DFT results

Crystal & Method & Remark & Density [g/cm³] \\
\hline
glassy In0.73Zn0.27Ox & r2SCAN+rVV10 & a learned potential made the glass & 6.57 \\